Relaxed structures from a DFT study of these cases:
- C on O's site with added H near the interface of amorphous Al2O3 on amorphous InGaZn4O7
- C on O's site near the interface of amorphous Al2O3 on amorphous InGaZn4O7

They can include metastable forms and reference structures, such as a clean host or a free molecule. Learned potentials proposed many of the starting structures, and made any amorphous part.

A periodic cell (Al52CGa11In11O154Zn44, charge +2), relaxed in r2SCAN:
273
Lattice="11 0 0 0 11 0 0 0 25.5228" pbc="T T T"
O 2.203 0.355 -0.001
Al 3.649 1.382 0.041
Zn 3.571 4.414 0.032
Zn 0.578 1.366 0.189
O 5.535 3.941 0.174
O 8.57 7.754 0.188
Al 10.701 4.593 0.348
Zn 2.258 7.007 0.415
Zn 10.527 7.916 0.405
Zn 5.106 8.669 0.396
Ga 6.67 0.514 0.521
O 7.018 9.742 0.603
In 7.566 5.824 0.658
O 3.228 8.871 0.812
Zn 8.633 2.343 1.412
O 2.993 5.601 1.443
O 6.027 7.206 1.436
O 3.953 1.916 1.702
O 10.428 1.574 1.821
O 6.888 1.387 2.13
O 7.755 4.009 2.066
O 10.842 4.482 2.146
O 0.885 7.613 2.079
In 7.747 8.457 2.135
In 5.706 3.204 2.258
Zn 4.47 6.523 2.359
Zn 1.346 5.703 2.568
O 8.73 6.628 2.604
Zn 2.358 8.908 2.636
Zn 10.684 10.911 2.777
Ga 3.04 0.963 3.02
O 9.527 9.374 2.985
O 1.654 10.695 3.035
Zn 0.32 2.789 3.161
O 4.886 4.883 3.312
Zn 10.464 7.664 3.471
In 8.928 4.826 3.644
O 3.791 7.894 3.616
O 6.944 9.57 3.684
Zn 6.321 0.595 3.817
O 2.144 2.43 3.803
O 4.398 10.972 3.772
O 5.429 2.489 4.395
O 1.925 5.454 4.444
Zn 5.226 8.975 4.424
In 3.428 3.856 4.596
Ga 8.649 10.006 4.634
O 10.173 3.37 4.71
O 10.274 0.173 4.802
Zn 5.724 5.78 4.82
O 0.941 8.389 4.788
O 9.93 6.33 5.077
Zn 2.606 7.275 5.053
Zn 1.059 10.357 5.113
O 7.538 5.014 5.279
O 7.648 0.432 5.365
Zn 4.317 0.616 5.62
O 6.342 7.397 5.585
In 0.344 4.844 5.746
Zn 9.399 1.596 5.883
Ga 8.113 6.861 5.937
O 8.898 8.655 5.885
O 2.452 0.315 6.116
O 4.614 4.668 6.063
In 6.415 3.261 6.154
O 4.949 9.764 6.2
In 10.786 7.989 6.522
O 1.747 3.605 6.696
O 3.251 7.68 6.823
Zn 1.468 1.677 6.936
Zn 6.594 10.748 6.869
O 5.399 1.452 7.048
O 8.169 2.483 7.138
Zn 5.35 8.123 7.226
Zn 2.916 9.624 7.231
O 0.85 9.49 7.417
O 0.496 6.198 7.459
O 10.677 1.498 7.586
O 8.597 6.798 7.784
Zn 4.596 5.108 7.931
O 6.147 3.988 8.228
Zn 2.266 6.861 8.216
O 6.721 9.531 8.367
Zn 4.15 1.2 8.513
Zn 9.64 2.84 8.538
Ga 1.857 3.844 8.54
Zn 0.016 10.808 8.509
O 5.513 6.725 8.55
Zn 6.901 2.247 8.682
Zn 7.201 5.582 8.791
O 3.82 10.301 8.85
O 2.509 2.149 8.919
Zn 10.122 5.715 8.878
O 3.015 5.16 9.078
In 8.271 8.424 9.211
O 8.697 4.421 9.343
O 0.301 4.035 9.48
O 9.505 10.091 9.61
O 5.644 1.298 9.872
O 2.141 7.769 9.877
Zn 5.631 10.161 9.959
O 8.481 1.965 10.117
O 1.105 10.959 10.177
O 10.163 7.07 10.309
Zn 5.465 7.216 10.41
O 7.426 7.002 10.504
In 2.803 9.617 10.555
Ga 8.457 0.238 10.71
In 2.022 1.712 10.962
Ga 8.258 3.656 11.006
Zn 3.363 5.152 11.027
Ga 0.834 7.262 11.01
O 4.679 8.823 11.171
O 7.212 10.021 11.181
Ga 5.342 2.353 11.335
Zn 10.812 10.074 11.289
O 6.487 3.811 11.419
O 3.634 3.202 11.483
Zn 0.186 4.353 11.46
O 3.272 0.266 11.776
Zn 8.819 6.785 11.83
O 1.551 5.759 11.948
O 4.759 6.126 11.941
O 9.346 4.84 11.969
O 0.461 2.535 12.106
O 0.705 8.672 12.142
O 9.506 0.113 12.25
O 5.63 1.288 12.842
Zn 5.92 4.949 12.931
Zn 4.714 7.918 12.934
Zn 7.529 9.466 12.976
Ga 10.033 1.687 13.073
O 8.352 2.517 13.116
Al 4.02 0.585 13.322
Zn 3.962 3.524 13.541
O 8.798 7.955 13.491
Al 1.974 6.185 13.71
O 3.002 7.623 13.789
Zn 10.74 8.416 13.845
Zn 8.984 4.417 13.858
O 3.085 1.853 14.03
O 7.447 5.556 14.149
O 6.239 8.366 14.129
Ga 7.085 1.593 14.162
Zn 1.344 2.646 14.197
O 2.502 4.611 14.309
O 4.17 10.096 14.278
O 0.025 1.167 14.451
O 10.6 3.814 14.484
O 0.497 6.736 14.5
O 7.145 10.728 14.593
O 1.101 9.623 14.716
Al 2.761 9.046 14.837
Al 7.598 7.349 14.928
C 5.356 3.671 15.148
O 5.738 2.323 15.228
Al 5.655 9.792 15.325
Al 0.23 10.888 15.577
Al 6.71 4.961 15.743
O 8.156 1.69 15.867
O 9.616 10.096 15.945
O 4.326 3.634 16.122
O 6.378 6.6 16.148
Al 10.786 3.822 16.195
Al 2.734 4.416 16.188
Al 0.688 6.705 16.243
Al 8.087 10.972 16.17
O 1.47 3.188 16.28
O 2.402 6.186 16.308
O 8.927 7.362 16.296
O 3.218 8.839 16.487
O 5.333 0.141 16.608
O 8.037 4.367 16.708
O 6.611 9.039 16.676
Al 4.931 1.882 16.908
O 10.649 5.454 16.884
O 0.886 0.464 17.028
O 0.461 8.239 17.11
Al 9.748 8.743 17.092
Al 8.185 2.606 17.44
O 10.049 2.835 17.358
Al 1.601 1.924 17.571
Al 8.954 5.687 17.575
O 3.364 1.599 17.82
Al 3.384 6.302 17.829
Al 6.372 7.491 17.759
Al 2.068 8.895 17.79
O 7.731 0.009 17.903
O 6.258 2.598 17.974
O 3.04 4.597 18.037
Al 6.075 10.306 18.049
O 5.027 6.437 18.406
O 7.736 6.608 18.547
O 2.465 7.426 18.707
O 9.537 9.45 18.704
O 2.31 10.199 18.905
O 1.176 2.857 19.028
O 5.767 8.81 18.984
O 8.783 1.983 19.123
O 9.302 4.692 19.113
Al 10.254 3.117 19.174
Al 8.97 0.201 19.292
Al 3.429 0.55 19.295
O 5.195 0.282 19.374
Al 5.863 3.071 19.638
Al 2.541 4.088 19.67
O 4.041 2.995 20.113
O 6.528 4.676 20.055
O 1.158 5.37 20.052
Al 8.203 5.658 20.141
Al 5.265 5.899 20.101
Al 10.039 8.596 20.136
O 0.757 8.511 20.225
O 10.708 0.322 20.286
Al 1.96 7.082 20.384
O 9.323 7.084 20.46
Al 1.249 10.247 20.454
O 3.635 5.53 20.621
Al 5.004 8.654 20.583
O 7.824 10.787 20.612
O 2.505 0.534 20.836
Al 6.195 0.36 20.94
O 10.535 3.099 20.995
O 3.304 8.366 21.033
O 6.088 2.111 21.126
O 5.881 7.182 21.162
Al 0.541 4.48 21.428
Al 10.785 1.488 21.708
O 9.591 9.241 21.723
O 5.34 9.982 21.665
Al 4.467 2.607 21.847
O 2.164 3.842 21.963
O 8.41 5.586 22.018
O 1.852 6.662 22.157
Al 9.061 7.326 22.209
Al 8.456 10.511 22.288
O 0.996 10.152 22.4
Al 3.309 5.345 22.487
Al 2.412 0.379 22.614
O 9.279 1.161 22.568
O 4.079 1.153 22.772
O 4.754 4.092 22.802
Al 3.009 8.088 22.795
O 6.864 0.353 22.993
O 1.123 1.676 22.955
O 10.793 4.875 22.993
O 7.658 7.982 23.003
O 4.247 6.833 23.149
Al 6.007 7.246 23.078
O 10.468 7.527 23.308
O 7.569 3.415 23.404
Al 8.965 4.619 23.35
Al 10.654 9.355 23.396
Al 5.102 10.569 23.404
O 3.296 9.875 23.519
Al 7.924 1.701 23.561
Al 1.682 3.299 23.747
Al 0.848 6.378 23.685
Al 6.06 4.251 24.006
O 8.988 9.977 23.956
O 2.309 5.096 24.068
O 5.78 8.881 24.111
O 6.576 5.908 24.196
O 1.976 7.882 24.258
Al 7.722 8.901 24.576
O 3.074 2.756 24.715
Al 2.15 9.602 25.034
O 5.073 0.423 25.109
O 0.443 3.193 25.108
O 9.088 4.745 25.14
O 0.33 9.563 25.113
O 8.021 1.509 25.286
O 0.374 6.157 25.446

A periodic cell (Al52CGa11In11O154Zn44, charge -1, net moment 1 μB), relaxed in r2SCAN:
273
Lattice="11 0 0 0 11 0 0 0 25.5228" pbc="T T T"
Al 3.63 1.377 0.054
Zn 3.577 4.416 0.06
Zn 0.548 1.329 0.212
O 5.518 3.89 0.171
O 8.565 7.772 0.188
Al 10.686 4.583 0.359
Zn 2.24 7 0.411
Zn 10.517 7.916 0.434
Zn 5.088 8.652 0.407
Ga 6.651 0.518 0.525
O 7.015 9.749 0.603
In 7.56 5.821 0.686
O 3.211 8.868 0.808
Zn 8.619 2.311 1.449
O 2.989 5.612 1.445
O 6.004 7.211 1.444
O 3.95 1.882 1.712
O 10.411 1.536 1.827
O 6.878 1.368 2.135
O 7.731 3.984 2.054
O 10.846 4.462 2.142
O 0.873 7.601 2.066
In 7.739 8.449 2.144
In 5.684 3.186 2.293
Zn 4.465 6.507 2.399
Zn 1.349 5.684 2.585
O 8.684 6.581 2.557
Zn 2.351 8.892 2.652
Zn 10.691 10.883 2.816
Ga 3.035 0.939 3.042
O 9.527 9.333 2.995
O 1.652 10.672 3.023
Zn 0.317 2.76 3.165
O 4.844 4.856 3.333
Zn 10.474 7.64 3.491
In 8.913 4.793 3.636
O 3.78 7.891 3.623
O 6.949 9.566 3.688
Zn 6.323 0.597 3.846
O 2.138 2.409 3.798
O 4.404 10.949 3.77
O 5.463 2.47 4.399
O 1.915 5.447 4.449
Zn 5.231 8.959 4.433
O 10.152 3.328 4.692
In 3.39 3.826 4.689
Ga 8.646 9.982 4.659
O 10.269 0.134 4.808
Zn 5.715 5.735 4.84
O 0.925 8.352 4.793
O 9.916 6.314 5.032
Zn 2.595 7.259 5.069
Zn 1.026 10.301 5.19
O 7.537 4.982 5.268
O 7.66 0.425 5.37
Zn 4.311 0.577 5.631
O 6.344 7.375 5.553
In 0.33 4.796 5.747
Zn 9.407 1.598 5.883
Ga 8.109 6.813 5.915
O 8.883 8.637 5.925
O 2.462 0.248 6.111
O 4.642 4.64 6.098
In 6.441 3.216 6.19
O 4.991 9.757 6.202
In 10.777 7.928 6.547
O 1.834 3.577 6.615
O 3.253 7.693 6.821
Zn 1.522 1.647 6.936
Zn 6.602 10.791 6.898
O 5.387 1.443 7.031
O 8.181 2.452 7.169
Zn 5.331 8.116 7.207
Zn 2.897 9.611 7.319
O 0.544 6.15 7.435
O 0.825 9.485 7.375
O 10.705 1.504 7.529
O 8.658 6.723 7.737
Zn 4.663 5.094 7.974
O 6.222 3.994 8.225
Zn 2.317 6.797 8.213
O 6.7 9.585 8.395
Zn 4.222 1.135 8.541
Zn 9.676 2.826 8.547
Ga 1.952 3.802 8.479
O 5.564 6.737 8.515
Zn 0.015 10.829 8.466
O 2.541 2.071 8.785
Zn 6.972 2.314 8.833
Zn 7.273 5.53 8.893
Zn 10.206 5.66 8.899
O 3.833 10.253 8.923
In 8.273 8.418 9.001
O 3.067 5.111 9.073
O 0.399 3.955 9.437
O 8.793 4.394 9.449
O 9.493 10.037 9.549
O 5.663 1.268 9.919
O 2.35 7.661 9.892
O 8.584 1.919 10.069
Zn 5.683 10.167 10.063
O 1.143 10.937 10.091
O 10.419 7.091 10.22
O 7.479 7.041 10.373
Zn 5.466 7.263 10.357
Ga 8.532 0.226 10.743
In 2.827 9.556 10.666
In 2.095 1.666 10.857
Zn 3.349 5.043 11.11
Ga 1.05 7.166 11.058
Zn 10.841 9.829 11.056
Ga 8.39 3.583 11.185
O 6.544 3.759 11.194
O 3.614 3.127 11.312
O 4.744 8.819 11.269
O 7.195 10.197 11.326
Ga 5.327 2.358 11.366
Zn 0.286 4.351 11.381
Zn 8.942 6.902 11.604
O 4.794 6.105 11.824
O 3.183 0.217 11.909
O 9.517 4.968 11.941
O 1.055 8.735 12.015
O 9.78 0.034 12.124
O 0.699 2.602 12.149
O 1.628 5.694 12.082
Zn 5.963 4.934 12.71
O 8.624 2.452 12.766
Ga 10.253 1.62 12.871
Zn 4.769 7.786 12.992
O 9.15 8.226 12.996
O 5.32 1.637 13.063
Zn 7.698 9.525 13.061
Al 3.953 0.51 13.439
Zn 10.911 8.618 13.66
Zn 9.743 5.562 13.804
O 3.003 7.54 13.842
Al 2.038 6.066 14.007
Zn 4.378 3.071 14.087
O 7.848 5.934 14.09
Zn 1.565 2.679 14.159
O 2.793 4.413 14.215
O 6.292 8.269 14.188
O 0.266 6.691 14.296
O 4.213 9.98 14.349
O 0.099 1.348 14.424
C 6.939 4.711 14.354
O 3.076 1.574 14.472
Ga 8.174 3.2 14.46
O 9.995 3.853 14.671
O 7.251 10.57 14.665
O 1.212 9.658 14.752
Al 2.838 8.931 14.915
Al 7.555 7.375 15.13
Al 5.77 9.79 15.289
Al 0.393 0.048 15.518
O 7.985 1.96 15.864
O 9.056 7.889 15.936
Al 8.153 0.238 15.98
O 4.76 3.315 16.02
O 1.893 6.039 15.98
O 9.757 10.482 15.985
Al 3.038 4.512 16.109
Al 6.032 4.915 16.108
O 4.429 5.769 16.064
Al 0.276 6.773 16.133
O 1.463 3.361 16.211
Al 10.731 3.91 16.246
O 6.932 6.486 16.514
O 5.36 0.222 16.552
O 3.185 8.465 16.573
O 10.191 5.555 16.799
O 6.298 8.938 16.769
O 0.997 0.59 16.994
Al 4.899 1.858 17.045
Al 9.778 9.04 17.007
O 7.481 4.222 17.133
O 0.394 8.286 17.081
O 9.941 2.914 17.374
Al 3.57 6.535 17.449
Al 1.641 2.077 17.481
Al 8.026 2.583 17.606
O 7.763 0.035 17.748
Al 8.549 5.518 17.66
Al 1.978 8.723 17.849
O 3.332 1.643 17.888
O 3.131 4.732 17.919
Al 6.454 7.558 17.951
Al 6.087 10.316 17.995
O 6.182 2.381 18.204
O 5.032 6.649 18.536
O 2.44 7.238 18.63
O 9.509 9.453 18.718
O 7.796 6.696 18.787
O 2.26 10.119 18.844
O 1.155 2.961 18.936
Al 3.342 0.468 19.241
O 8.796 1.935 19.17
Al 10.228 3.119 19.172
O 9.201 4.626 19.193
O 6.03 8.92 19.163
O 5.093 0.206 19.334
Al 8.948 0.166 19.271
Al 2.537 4.194 19.479
Al 5.761 3.116 19.734
O 3.955 3.11 20.119
O 6.463 4.702 20.114
O 1.173 5.318 20.066
Al 5.222 5.953 20.145
Al 10.044 8.511 20.105
O 0.775 8.464 20.15
O 10.7 0.293 20.281
Al 8.226 5.654 20.257
Al 2.05 6.99 20.346
Al 1.214 10.199 20.425
O 9.484 6.97 20.572
Al 5.05 8.671 20.613
O 7.767 10.83 20.59
O 3.589 5.597 20.664
O 2.47 0.482 20.805
Al 6.111 0.366 20.868
O 10.58 3.06 20.982
O 3.323 8.357 21.003
O 5.926 2.089 21.169
O 5.869 7.194 21.242
Al 0.598 4.418 21.443
Al 10.766 1.453 21.699
O 9.539 9.216 21.674
O 5.298 10.025 21.687
Al 4.279 2.65 21.865
O 2.197 3.789 22.067
O 8.345 5.603 22.101
O 1.832 6.665 22.156
Al 9.059 7.337 22.253
Al 8.414 10.507 22.257
O 0.969 10.104 22.374
O 9.25 1.155 22.546
Al 3.294 5.354 22.533
Al 2.37 0.347 22.602
O 3.979 1.174 22.8
O 4.727 4.107 22.826
Al 2.98 8.091 22.777
O 6.854 0.338 23.033
O 1.086 1.636 22.962
O 10.785 4.86 22.972
O 7.643 7.983 23.036
Al 5.984 7.248 23.123
O 4.215 6.848 23.188
O 10.455 7.54 23.341
O 7.563 3.401 23.408
Al 8.966 4.602 23.37
Al 10.639 9.355 23.406
Al 5.082 10.59 23.413
O 3.268 9.867 23.508
Al 7.911 1.683 23.573
Al 0.833 6.38 23.689
Al 1.657 3.28 23.793
O 8.983 9.98 23.927
Al 6.048 4.237 24.016
O 2.283 5.113 24.106
O 5.756 8.891 24.122
O 6.533 5.903 24.239
O 1.948 7.887 24.255
Al 7.714 8.922 24.587
O 3.038 2.764 24.767
Al 2.136 9.596 25.038
O 5.055 0.431 25.105
O 0.397 3.168 25.11
O 9.078 4.745 25.144
O 0.314 9.578 25.114
O 8.022 1.499 25.296
O 0.345 6.15 25.443
O 2.189 0.349 25.509

A periodic cell (Al52CGa11In11O154Zn44, charge +3, net moment 1 μB), relaxed in r2SCAN:
273
Lattice="11 0 0 0 11 0 0 0 25.5228" pbc="T T T"
Al 3.644 1.378 0.029
Zn 3.562 4.406 0.031
Zn 0.575 1.366 0.185
O 5.529 3.937 0.174
O 8.565 7.744 0.197
Al 10.694 4.59 0.353
Zn 2.261 6.993 0.407
Zn 10.523 7.907 0.412
Zn 5.106 8.666 0.396
Ga 6.666 0.505 0.523
O 7.013 9.732 0.608
In 7.556 5.817 0.652
O 3.226 8.862 0.808
Zn 8.628 2.343 1.407
O 2.989 5.592 1.447
O 6.027 7.198 1.44
O 3.946 1.914 1.694
O 10.424 1.573 1.821
O 6.885 1.379 2.135
O 7.751 4.009 2.069
O 0.88 7.607 2.096
In 7.742 8.448 2.141
In 5.707 3.195 2.248
O 10.836 4.478 2.152
Zn 4.468 6.515 2.357
Zn 1.341 5.7 2.568
O 8.74 6.63 2.629
Zn 2.361 8.895 2.622
Zn 10.658 10.905 2.756
Ga 3.043 0.96 3.009
O 9.522 9.365 3.002
O 1.649 10.691 3.011
Zn 0.317 2.786 3.161
O 4.894 4.875 3.309
Zn 10.458 7.652 3.48
O 3.788 7.885 3.619
In 8.921 4.821 3.652
O 6.941 9.56 3.697
Zn 6.322 0.583 3.821
O 2.14 2.413 3.817
O 4.388 10.964 3.779
O 5.423 2.473 4.395
Zn 5.216 8.973 4.417
O 1.921 5.45 4.452
In 3.43 3.854 4.577
Ga 8.65 9.988 4.649
O 10.171 3.367 4.716
O 10.281 0.16 4.806
Zn 5.739 5.771 4.814
O 0.949 8.399 4.813
Zn 1.093 10.369 5.02
O 9.919 6.339 5.117
Zn 2.612 7.268 5.061
O 7.542 5 5.301
O 7.647 0.412 5.383
Zn 4.309 0.599 5.628
O 6.352 7.382 5.596
In 0.338 4.847 5.749
Zn 9.393 1.582 5.872
O 8.894 8.656 5.931
Ga 8.118 6.857 5.976
O 2.433 0.277 6.126
In 6.411 3.244 6.142
O 4.615 4.658 6.053
O 4.941 9.747 6.206
In 10.793 8.012 6.537
O 1.723 3.59 6.705
O 3.276 7.647 6.836
Zn 1.448 1.669 6.891
Zn 6.595 10.699 6.874
O 5.412 1.423 7.056
O 8.176 2.481 7.134
Zn 5.35 8.089 7.211
Zn 2.924 9.603 7.238
O 0.478 6.193 7.476
O 10.681 1.456 7.592
O 0.908 9.364 7.584
Zn 4.581 5.101 7.912
O 8.543 6.783 7.857
O 6.119 3.95 8.227
Zn 2.227 6.888 8.22
O 6.693 9.479 8.393
Zn 4.155 1.21 8.513
Zn 9.656 2.817 8.517
Ga 1.853 3.842 8.539
Zn 0.023 10.77 8.503
O 5.551 6.697 8.564
Zn 6.907 2.213 8.655
Zn 7.193 5.502 8.769
O 2.536 2.168 8.949
Zn 10.124 5.706 8.888
O 3.812 10.315 8.861
O 3.011 5.165 9.061
O 8.717 4.394 9.336
In 8.193 8.36 9.323
O 0.316 4.026 9.51
O 9.499 10.026 9.602
O 5.664 1.308 9.892
O 2.22 7.72 9.934
Zn 5.61 10.193 9.954
O 8.511 1.925 10.105
O 1.088 10.968 10.195
O 10.169 7.07 10.33
Zn 5.334 7.296 10.338
In 2.774 9.637 10.556
Ga 8.461 0.195 10.671
O 7.339 6.888 10.737
In 2.027 1.719 10.953
Ga 8.333 3.601 10.996
Zn 3.351 5.182 10.997
Ga 0.86 7.252 11.02
O 7.232 9.949 11.14
O 4.664 8.876 11.186
Ga 5.384 2.402 11.329
Zn 10.789 10.033 11.26
O 6.561 3.832 11.394
O 3.694 3.255 11.518
Zn 0.222 4.341 11.488
O 3.29 0.299 11.769
O 4.717 6.168 11.928
Zn 8.945 6.812 11.892
O 9.377 4.826 11.969
O 1.566 5.755 11.976
O 0.475 2.512 12.116
O 0.722 8.674 12.135
O 9.477 0.069 12.243
Zn 6.454 5.533 12.322
O 5.638 1.357 12.864
Zn 4.703 7.966 12.94
Ga 10.043 1.636 13.035
Zn 7.564 9.491 12.97
O 8.386 2.516 13.105
Al 4.029 0.612 13.316
Zn 3.924 3.56 13.494
O 8.838 7.997 13.509
Al 2.003 6.216 13.73
O 3.005 7.667 13.797
Zn 9.025 4.399 13.864
Zn 10.775 8.448 13.86
O 3.093 1.872 14.048
O 7.478 5.6 14.057
O 6.257 8.389 14.1
Ga 7.112 1.607 14.158
Zn 1.333 2.605 14.229
O 2.609 4.675 14.341
O 4.181 10.124 14.272
O 10.977 1.181 14.471
O 10.675 3.87 14.477
O 0.517 6.758 14.506
O 7.147 10.743 14.584
O 1.108 9.669 14.707
Al 2.763 9.087 14.846
Al 7.612 7.402 14.937
C 5.278 3.604 15.183
O 5.75 2.34 15.259
Al 5.66 9.802 15.316
Al 6.684 4.992 15.598
Al 0.214 10.9 15.592
O 8.134 1.698 15.864
O 9.608 10.102 15.949
O 6.363 6.6 16.094
O 4.343 3.611 16.18
Al 10.81 3.851 16.193
Al 2.746 4.434 16.217
Al 8.081 10.978 16.176
O 1.491 3.197 16.279
O 2.392 6.198 16.336
Al 0.683 6.721 16.252
O 8.918 7.375 16.29
O 3.212 8.874 16.492
O 5.34 0.133 16.612
O 7.985 4.379 16.609
O 6.608 9.024 16.654
O 10.629 5.476 16.877
O 0.877 0.486 17.03
Al 4.936 1.842 16.985
O 0.457 8.261 17.102
Al 9.741 8.751 17.099
O 10.03 2.869 17.328
Al 8.179 2.635 17.428
Al 8.913 5.683 17.535
Al 1.605 1.932 17.584
Al 6.35 7.477 17.736
O 3.359 1.588 17.844
Al 2.062 8.909 17.795
Al 3.364 6.303 17.862
O 7.723 10.992 17.902
O 6.264 2.595 17.991
O 3.035 4.594 18.053
Al 6.074 10.289 18.056
O 5.019 6.424 18.391
O 7.714 6.603 18.52
O 2.453 7.444 18.716
O 9.535 9.454 18.706
O 2.289 10.208 18.916
O 1.16 2.868 19.023
O 5.747 8.795 18.97
O 8.791 1.976 19.092
O 9.253 4.676 19.068
Al 10.244 3.123 19.159
Al 8.968 0.201 19.292
Al 3.42 0.539 19.321
O 5.192 0.278 19.371
Al 5.861 3.075 19.656
Al 2.536 4.092 19.698
O 1.142 5.381 20.049
O 4.037 2.99 20.119
O 6.521 4.68 20.056
Al 8.19 5.656 20.126
Al 5.26 5.902 20.097
Al 10.025 8.595 20.138
O 0.742 8.514 20.234
O 10.698 0.327 20.292
Al 1.94 7.093 20.391
O 9.303 7.082 20.444
Al 1.232 10.25 20.47
O 3.629 5.529 20.613
Al 4.995 8.651 20.581
O 7.821 10.79 20.61
Al 6.194 0.358 20.949
O 2.495 0.532 20.852
O 10.514 3.111 20.983
O 3.294 8.366 21.033
O 6.083 2.108 21.135
O 5.875 7.183 21.156
Al 0.525 4.488 21.426
Al 10.77 1.502 21.706
O 9.579 9.233 21.724
O 5.331 9.98 21.66
Al 4.46 2.6 21.856
O 2.154 3.846 21.942
O 8.415 5.575 22.006
O 1.846 6.659 22.158
Al 9.053 7.318 22.203
Al 8.453 10.511 22.289
O 0.985 10.15 22.412
Al 3.303 5.345 22.484
Al 2.399 0.379 22.63
O 9.27 1.163 22.569
O 4.071 1.149 22.781
O 4.744 4.091 22.801
Al 3.004 8.087 22.796
O 6.856 0.348 22.989
O 1.109 1.685 22.95
O 10.791 4.865 22.999
O 7.655 7.969 23.006
O 4.242 6.831 23.145
Al 6.001 7.243 23.077
Al 8.958 4.615 23.35
O 10.46 7.519 23.304
O 7.56 3.412 23.405
Al 10.645 9.347 23.402
Al 5.096 10.562 23.405
O 3.291 9.868 23.52
Al 7.913 1.699 23.562
Al 1.668 3.303 23.743
Al 0.841 6.375 23.686
Al 6.052 4.247 24.004
O 8.98 9.972 23.958
O 2.303 5.092 24.063
O 5.777 8.877 24.111
O 6.569 5.903 24.194
O 1.969 7.876 24.258
Al 7.719 8.892 24.578
O 3.064 2.753 24.709
Al 2.143 9.594 25.033
O 5.069 0.416 25.111
O 0.439 3.193 25.114
O 9.082 4.741 25.142
O 0.322 9.551 25.122
O 8.011 1.504 25.288
O 2.197 0.351 25.507
O 0.372 6.153 25.451
